Simulation summary

Ga3Ag2LiO6 [C2/m] was studied in hybrid DFT (HSE06), where its hole effective mass m_h* harmonically averaged over directions equals 1.310 m0, its Hill shear modulus equals 43.49 GPa, its E_Hill equals 118.6 GPa, its highest zone-center phonon frequency of the computed cell equals 694.8 cm^-1, its polycrystalline Poisson's ratio ν (Hill average) equals 0.364 and its longitudinal sound speed in the polycrystalline material equals 5.694 km s⁻¹.
Cd2MgBeTe2Se2 [Cmm2] was studied in AM05, where its hole effective mass m_h* harmonically averaged over directions equals 0.306 m0 and its ΔE_mix vs. P-42m BeMgCd2Te4 and P-42m BeMgCd2Se4 equals 18.56 meV/atom.
Within HSE06+D3(BJ), V3NbO10 [Pm] is found to have a hole effective mass m_h* harmonically averaged over directions of 2.293 m0, a Hill shear modulus of 44.33 GPa, an E_Hill of 115.9 GPa, a highest zone-center phonon frequency of the computed cell of 1094 cm^-1, a polycrystalline Poisson's ratio ν (Hill average) of 0.307 and a longitudinal sound speed in the polycrystalline material of 6.445 km s⁻¹.
Within optB88-vdW, Lu2S2Se [Immm] (remark: doubtful) is found to have a hole effective mass m_h* harmonically averaged over directions of 0.372 m0.
CuInSO [C2/m] was studied in DFT (PBEsol) (remark: doubtful), where its hole effective mass m_h* harmonically averaged over directions equals 0.911 m0.
Ga2Si4O11 [P-1] was studied in DFT (LDA) (remark: doubtful), where its hole effective mass m_h* harmonically averaged over directions equals 5.538 m0.
Within hybrid DFT (HSE06), CaH2CdO2Cl2 [P3m1] (remark: doubtful) is found to have a hole effective mass m_h* harmonically averaged over directions of 1.657 m0.
Au2Ca2SeTeF2 [P4mm] was studied in DFT (r2SCAN), where its hole effective mass m_h* harmonically averaged over directions equals 0.807 m0.